First-principles data

Formula; Symmetry; Case; Theory; Remark; Result
HexSH adsorbed on bare Cu2O(111); -; coverage 0.81 per nm², intact; HSE06-D3//r²SCAN+rVV10; not checked against measurements; adsorption energy, defined as E(adsorbate/surface) − E(surface) − E(free adsorbate) -2.34 eV
gaseous butanal; -; O atom (bonded to C), isolated molecule; HSE06 ΔSCF on r²SCAN+rVV10 geometries; -; "O 1s core-electron binding energy (CEBE) relative to vacuum after calibration to a single measured line 538.20 eV; ΔBE(O 1s) vs. gas-phase H2O (reference O bonded to 2 H) -1.70 eV"
GeH4 on the monoclinic HfO2(-111) facet, hydroxylated with 2.3 terminal and 2.3 bridging OH per nm² and carrying 2.3 H2O per nm²; -; coverage 0.76 per nm², intact; r²SCAN+rVV10; not checked against measurements; adsorption energy, defined as E(adsorbate/surface) − E(surface) − E(free adsorbate) -0.38 eV
tetragonal (P42/nmc) HfO2 with Si on 12.5% of the cation sites, with the dopants filling adjacent cation planes in turn, normal to the polar phase's c axis; -; stress-free, Hf28Si4O64 cell; LDA; "the same calculation in r2SCAN+rVV10 missed its lab check; the tetragonal cell is distorted, and is tetragonal only on average"; energy relative to the antipolar Pbca phase -119.2 meV per formula unit
4H-SiC; -; W_C center, 4H polytype, hexagonal (h) C site, neutral, W relaxed off the site, like an interstitial beside a vacancy, averaged over directions; PBEsol (partly with r²SCAN force constants) + T-matrix and Boltzmann transport; "the same calculation in r2SCAN missed its lab check; from a small supercell, whose images affect the defect strongly"; "defect concentration nd that lowers κL by 10% at room temperature 5.8e+17 cm^-3; defect concentration nd that lowers κL by 50% at room temperature 1.5e+19 cm^-3"
MgF2(110); -; ligand transfer F* + SiHCl(CH3)2 → Cl* + SiHF(CH3)2, which hands Cl to a top Mg atom (originally bonded to 5 F), 1.58 nm² cell; ωB97M-V//r²SCAN+rVV10; r2SCAN+rVV10 missed its lab check on barriers; "intrinsic activation energy (relative to the adsorbed reactant) 0.83 eV; TS energy relative to separated reactants -0.16 eV; energy barrier of the back reaction from the adsorbed products 0.47 eV"
α-In2Se3 monolayer; -; at +2% biaxial strain, relaxed from a polar start, fourfold metal below and sixfold above; HSE06 on r²SCAN+rVV10 geometries; not checked against measurements; calculated electronic band gap 1.47 eV
RhF5* dissociation to RhF4* + F* on the RhAl(110) surface exposing both Al and Rh; -; -; optB88-vdW//rev-vdW-DF2; this method puts whole depositions too far uphill; surface reaction energy ΔE, each adsorbate in its own cell -1.79 eV
a-HfO2/a-In2O3 stack; -; "O atom (bonded to 1 H at 0.97 Å, 2 In at 2.13 to 2.18 Å and 1 Hf at 2.49 Å; bonded to the added H; 0.7 Å into the amorphous In2O3 from the interface) at an O vacancy with added 2 H (charge +4; 2.1 Å into the amorphous In2O3 from the interface) in a stack"; r²SCAN ΔSCF on HSE06 geometries; "atoms' shifts narrowly missed their lab check; one small model of the interface; the passivant doesn't stay bonded at the defect"; O 1s XPS peak shift toward higher binding energy from the average position inside the amorphous In2O3 before the defect is introduced 2.77 eV
the gas-phase dissociative ionization e⁻ + As(NMe2)3 → As(NMe2)2⁺ + NMe2 + 2 e⁻; -; -; B2GP-PLYP-D3(BJ)//ωB97X-D3(BJ); not checked against measurements; thermochemical reaction threshold ΔE(0 K) 8.18 eV
COOH/Ru(10-11); -; -; rev-vdW-DF2; this method missed its lab check; ΔE_form with H2O, CH4 and H2 gases as the energy reference 0.77 eV
TiF2* decomposition to TiF* + F* on the Si termination of C49-TiSi2(021) in the a < c < b cell setting; -; -; harmonic transition-state theory on optB88-vdW//rev-vdW-DF2; "the same calculation in rev-vdW-DF2 missed its lab check on barriers; the surface itself rearranges"; "log10(k1/s⁻¹), forward step, T = 200 °C 6.6; log10(k1/s⁻¹), forward step, T = 300 °C 7.8; log10(k1/s⁻¹), forward step, T = 400 °C 8.6"
O vacancy near the amorphous HfO2/amorphous InGa3Zn2O8 interface; -; 0.7 Å into the amorphous InGa3Zn2O8 from interface 1, total charge +2, reaction: H in the O vacancy + H on a nearby anion → the vacancy + H2; HISS; "one path at one site in one model; the H2 is bound to the site; the reactants have a lower arrangement; not checked against measurements"; Ea (forward) 1.27 eV
clean W(110); -; "reaction toluidine → C7H8N* + H* (by C-H scission; toluidine = p-toluidine), 1.13 nm² cell, gas at 10 Pa"; transition-state theory on rev-vdW-DF2//r²SCAN+rVV10; this method missed its lab check on sticking probabilities; "Arrhenius activation energy Ea with the adsorbed state as initial state, T = 250 °C 0.51 eV; log10[k(250 °C)/s⁻¹] for the adsorbed precursor state reacting 7.8; decadic logarithm of the reverse reaction rate constant, k in s⁻¹, at 250 °C 1.5; log10 of the reaction probability per surface collision at 250 °C 0.0"
tetragonal Nb4N3 (niobium nitride); I4/mmm; Ru diffusion by exchange with a vacancy, on Nb's site, paired with a vacancy of Nb; RPBE on r²SCAN geometries; the same calculation in r2SCAN missed its lab check; diffusion activation energy at constant vacancy concentration 2.93 eV
gas-phase reaction AlMe2(OMe) → AlHMe2 + HCHO; -; -; transition-state theory on ωB97M(2)//PBE0-D3(BJ); "not checked against measurements; the saddle lies below the separated products"; "log10 of the high-pressure-limit rate constant in s⁻¹ at 200 °C -8.4; log10 of the high-pressure-limit rate constant in s⁻¹ at 300 °C -4.7; log10 of the high-pressure-limit rate constant in s⁻¹ at 400 °C -2.0"
diamond cubic Si; -; (O_i–In_Si) defect complex, charge 0, spin 1/2, about Cs symmetry, nucleus: O with 2 Si at 1.62 to 1.64 Å, part of the defect, 1.62 Å from the atom with the most spin; HSE; -; net p-electron spin within the atom's projector augmented-wave sphere 0.038 electrons
zincite (ZnO); -; (Zn_i–N_O) defect complex, charge +2, spin 1/2, about C1 symmetry, nucleus: Zn with 4 O at 1.92 to 2.26 Å, 1 N at 2.11 Å and 5 Zn at 2.48 to 2.65 Å, part of the defect, 2.11 Å from the atom with the most spin; DD-PBE0 on HSE06 geometries; the sign means little, as η is near 1; CQ(⁶⁷Zn) 16.3 MHz
gas-phase dissociative ionization e⁻ + V(O)Me3 → V(O)Me2⁺ + CH3 + 2 e⁻; -; -; CCSD(T)//ωB97X-D3(BJ); "not checked against measurements; some of this molecule's thresholds have a large triples correction"; thermochemical reaction threshold ΔE(0 K) 10.46 eV
aqueous conversion of [BiCl2(H2O)6]⁺ (dodecahedral, singlet) to [BiCl2(H2O)3]⁺ (square pyramidal, singlet); -; balanced by liquid water; PBE0-D3(BJ)/SMD//B3LYP-D4 with no outer waters; not checked against measurements; standard Gibbs energy change at 25 °C -8.8 kJ mol⁻¹
amorphous InGaZnO4 generated with a cooling rate of 270 K/ps; -; "Ga atom (bonded to 4 O; 3.58 Å from the defect) at an O vacancy holding one H (charge +1; as H on metal; the missing O was bonded to 1 In, 1 Ga and 1 Zn; nearest metals Ga at 2.0 Å, In at 2.1 Å, Zn at 2.7 Å, In at 3.1 Å and Ga at 3.4 Å)"; r²SCAN; "such values missed their lab check; a learned potential made the glass"; "⁷¹Ga QCC (C_Q) 11.9 MHz; ηQ 0.70"
non-crystalline SiCN hydrogenated to 39 at.% H (cell formula Si36N22C28H54); -; one Xe atom, at one cell's bottleneck, centred 2.03 Å from the nearest atom of the undisturbed glass, closest contact Xe to H 2.32 Å; r²SCAN+rVV10; the glass is a bond-switching model; "jump length across the barrier 5.5 Å; largest shift in position of a glass atom from before to after the hop 3.0 Å; activation energy for that single hop out of the shallower well (coarser computational settings) 0.72 eV; saddle-point energy of that single hop relative to its lower-energy endpoint (lower-precision settings) 1.32 eV"
bare Mo(110); -; "reaction MoOCl4 → MoOCl3* + Cl* at a full inhibitor layer of bis(dimethylamino)dimethylsilane (bound by SiMe2(NMe2)2 → SiC6H17N2* + ½ H2; 2.0 per nm²), less one molecule per cell,, 1.54 nm² cell"; r²SCAN+rVV10; -; atoms-in-molecules (AIM) charge of the reacting Cl atom at the transition state -0.65 e
gas-phase dissociative ionization e⁻ + Ir(PMe3) → Ir⁺ + PMe3 + 2 e⁻; -; -; CCSD(T)//ωB97X-D3(BJ); "not checked against measurements; a large triples correction; a ground state's spin is unsure"; thermochemical reaction threshold ΔE(0 K) 11.51 eV